Calculated properties

With HSEsol, we obtain for the In4GaAsSb4 (11-20) surface [R3m] (6.7 Å thick layer) a theoretical Eg^dir of 0.997 eV. With HSE06 hybrid DFT, we obtain for the (010) surface of K2BaCd2Te4 [C2/m] (4.6 Å film) a theoretical Eg^dir of 2.603 eV. In the lab, HgSe (F-43m) shows a band gap of 0.0 eV (zero-gap material). Calculations on HgSe [Pmmn] with HSE06 hybrid DFT yield a theoretical Eg^dir of 0.326 eV. With r2SCAN+D3(BJ), we obtain for the (010) surface of Cu2ZnSiS3Se [Cm] (14.8 Å film) a theoretical Eg^dir of 1.738 eV. Calculations on a sheet of ZrBrCl [R3m] (4-layer) with N12-SX yield a theoretical Eg^dir of 0.943 eV. Calculations on a sheet of InTaOBr4 [C2] (1 layer) with rVV10 yield a theoretical Eg^dir of 1.486 eV. Calculations on AlGeP [P3m1] with HSEsol yield a theoretical Eg^dir of 1.772 eV. Calculations on CuBiO3 [P2_1/c] with HSE06 hybrid DFT yield a theoretical Eg^dir of 2.171 eV. Calculations on the Rb2ZrBr6 (111) surface [Fm-3m] (12.3 Å thick layer) with evGW0@r2SCAN yield a theoretical Eg^dir of 6.266 eV. Calculations on Cd2HgTe3 [Pmn21] with HISS yield a theoretical Eg^dir of 1.157 eV. With HSEsol, we obtain for a (11-20) film of Y2CF2 (thickness ≈ 7 Å, indices referred to the ordered cell, Lu substituted for the outermost Y) a theoretical Eg^dir of 1.988 eV. With HSE06 hybrid DFT, we obtain for the Mg2Cd3STe4 (010) surface [Cm] (4.5 Å thick layer) a theoretical Eg^dir of 3.188 eV. With DFT (PBEsol), we obtain for the (100) surface of BaZnOS [Pca21] (9.4 Å film) a theoretical Eg^dir of 2.028 eV. Calculations on the Ag2SeO4 (001) surface [Fddd] (9.4 Å thick layer) with HISS yield a theoretical Eg^dir of 3.541 eV. With HSE06 hybrid DFT, we obtain for BaHfSe3 [P-1] a theoretical Eg^dir of 0.900 eV. With HSE03, we obtain for a sheet of N2S3Cl2 [P2_1] (layer count 1) a theoretical Eg^dir of 2.643 eV and a direction-averaged hole mass mh (harmonic mean) of 1.508 m_e.